Calculated properties

With DFT-r2SCAN, we obtain for La$_2$Pd$_3$Ga$_4$Sn (space group P$\bar{4}$m2) a Sn 5p contribution to N(E$_F$) in states per eV per Sn atom of 0.22. Calculations on Ba2MgV2Si4O14 (space group P1) with r2SCAN+U yield an atomic volume of 13.4 Å³/atom. With DFT-r2SCAN, we obtain for Sc$_6$PdZn$_3$ (space group P2$_1$/m) an avg. Bader charge (Sc) of 1.30 e, an avg. Bader charge (Pd) of -2.44 e and an avg. Bader charge (Zn) of -1.80 e. With r2SCAN+U+rVV10, we obtain for Rb$_3$Ag$_2$FeCl$_9$ (space group P$\bar{3}$m1) an avg. Bader charge (Rb) of 0.89 e, an avg. Bader charge (Ag) of 0.77 e, an avg. Bader charge (Fe) of 1.64 e and an avg. Bader charge (Cl) of -0.65 e. With DFT-r2SCAN, we obtain for Ti$_2$NiRu (space group P4/mmm) an Im ε$_{inter}$ at ħω = 3 eV of 28 and an Im ε$_{inter}$ at ħω = 5 eV of 14. With DFT-r2SCAN, we obtain for Ca$_5$SiO$_4$(PO$_4$)$_2$ (space group P2$_1$2$_1$2$_1$) a r²SCAN energy gap without spin-orbit interaction of 5.53 eV. As measured, Ca5SiO4(PO4)2 (Pnma) has an optical gap of 5.16 eV (powder, diffuse reflectance). Calculations on SrAgScTe3 (space group Cmcm) with r2SCAN+rVV10 yield a rigidity modulus of 19.9 GPa, a Young's modulus E of 51.8 GPa, a ν of 0.31, a mass per unit volume of 5.99 g/cm^3, a B of 44.3 GPa and a universal anisotropy index (5G_V/G$_R$ + K$_V$/K$_R$ − 6) of 1.9. Calculations on Nb$_{14}$MoRh (space group P4/mmm) with DFT-r2SCAN yield a real relative permittivity (n² − k²) at 633 nm of -7.9 and an ε$_2$ at 633 nm of 28.